First-principles data

| Formula | Case | Method | Remark | Result |
|---|---|---|---|---|
| BHCl2 adsorbed on Rh(100) | - | detailed balance with unit sticking on RPBE//rev-vdW-DF2 | the same calculation in rev-vdW-DF2 missed its lab check on binding energies | log10(k_des/s⁻¹) at 200 °C 6.9; log10(k_des/s⁻¹) at 300 °C 8.6; log10(k_des/s⁻¹) at 400 °C 9.7 |
| the reaction Ni(dmap)2* → Ni(dmap)* + dmap* on Ni/Si-terminated NiSi(111) precovered with 10.4 O per nm² | 1.54 nm² cell, dmap: 1-dimethylamino-2-propoxide | harmonic transition-state theory on RPBE//rev-vdW-DF2 | the layer has a lower arrangement that the search missed; the barrier may be far too high, as the path may not begin at the reactant's lowest pose; the surface itself rearranges; counts from the reactant's rearranged layer; the top may be too high, as its layer is in a higher form than the reactant's; may include a further rebuilding of the surface; a lower path may have been missed; any barrier to entering the layer is left out | log10 of the reactive sticking coefficient at 300 °C, neglecting site blocking by the layer -12.1 |
| bare 4H-SiC(11-20) | C atom (bonded to H and 2 C; one of 2 alike) of intact adsorbed pyridine, coverage 0.93 per nm² | PBEsol ΔSCF on r²SCAN+rVV10 geometries | not checked against measurements | ΔBE(C 1s) relative to C bonded to H and 2 C in gas-phase pyridine, 2-atom average -1.64 eV |
| amorphous multicomponent oxide with In, Ga and Zn cations in a mole ratio of 2:3:1 | Ga atom (bonded to 4 O; 3.62 Å from the defect) at an O vacancy holding one H (charge +1; as H on metal; the missing O was bonded to 3 In and 1 Ga; nearest metals In at 2.3 Å, In at 2.4 Å, Ga at 2.4 Å, In at 2.5 Å and Ga at 2.8 Å) | HSE06 on r²SCAN geometries | such values missed their lab check; a learned potential made the glass | NQCC C_Q for Ga-71 15.8 MHz |
| alpha-aluminum oxide | defect pair of Hf at the Al position and C at the O position, charge 0, spin 1/2, about C1 symmetry, nucleus: Al with 5 O at 1.87 to 2.06 Å and 1 C at 1.91 Å, 1.91 Å from the atom with the most spin | r²SCAN on HSE06 geometries | - | ²⁷Al quadrupolar coupling constant -13.3 MHz; Voronoi spin population of the atom 0.002 electrons |
| clean Co(0001) surface | Cl atom (in Cl3Ti; bonded to Ti, and to Co of the surface; one of 3 alike) of the adsorbed product of the step TiCl4 → TiCl3* + Cl*, coverage 1.19 per nm² | RPBE ΔSCF on r²SCAN+rVV10 geometries | not checked against measurements; the product may have lower forms | ΔBE(Cl 2p3/2) vs. Cl bonded to Ti in TiCl4(g) (adsorbate-free surface work function Φ added) -2.41 eV |
| amorphous multicomponent oxide with In, Ga and Zn cations in a mole ratio of 4:1:1 | O atom (bonded to 2 In and 1 Zn; 3.60 Å from the defect) at an O vacancy (charge 0; the missing O was bonded to 4 In; nearest metals In at 2.0 Å, In at 2.1 Å, In at 2.5 Å, In at 2.7 Å and Ga at 3.4 Å) | LAK on r²SCAN geometries | such values missed their lab check; a learned potential made the glass | oxygen-17 quadrupolar coupling C_Q 3.66 MHz |
| HI adsorbed on Ru(0001) precovered with 11.8 F per nm² | 1.02 nm² cell | r²SCAN+rVV10//rev-vdW-DF2 | the same calculation in rev-vdW-DF2 missed its lab check on clean surfaces | adsorption energy E_ads (negative = bound) -0.71 eV |
| clean rutile TiO2(110) | ordered monolayer of the amine C10H6F17N (R-NH2 → RNH2*, R = 1H,1H,2H,2H-perfluorodecyl), 2.61 molecules per nm², 1 per cell | rev-vdW-DF2 | this kind of calculation missed its lab check; sensitive to the slab's thickness; such changes were mostly too negative | work function shift ΔΦ on coating (vacuum-level step, excluding band bending) -0.65 eV |
| aqueous conversion of [CeF2(H2O)7]²⁺ (tricapped trigonal prismatic, singlet) to [CeF2(H2O)6]²⁺ (dodecahedral, singlet) | balanced by liquid water | ωB97M-V/SMD//B3LYP-D4 with no outer waters | not checked against measurements | Gibbs energy change under standard-state conditions at 25 °C -20.6 kJ/mol |
| product adduct Ga(N(CH3)2)F2···Al(N(CH3)2)2F of the gas-phase ligand exchange between GaF3 and Al(N(CH3)2)3 | singlet | PW6B95-D3(BJ)//ωB97X-D3(BJ) | not checked against measurements | enthalpy change from the free reactants at 298 K -334.4 kJ/mol |
| α-In2Se3-type monolayer Ga2SSe2 (S-Ga-Se-Ga-Se, bottom to top) | the polar form is the one with its fourfold metal below, in the reversed form with its fourfold metal above, on the polar form's lattice | PBEsol with spin-orbit coupling | not checked against measurements | Ev(Γ) vs. top-surface vacuum level -4.721 eV; vacuum-aligned CBM at the Gamma point (top-side vacuum reference) -3.600 eV |